First-principles data

Q: What does r²SCAN+rVV10 give for Mo_4 on the (101) surface of α-cristobalite SiO2 bearing 4.9 F atoms per nm² (lowest in energy among the heaped or upright isomers)?
A: The shortest Mo-Mo distance within the cluster is 2.06 Å, the shortest distance to a surface O atom is 2.22 Å, the net Bader charge on the cluster is 0.97 e, the net Hirshfeld spin moment on the cluster is 0.0 μB and the adhesion energy against the free cluster frozen in this shape (positive if bound) is 2.22 eV.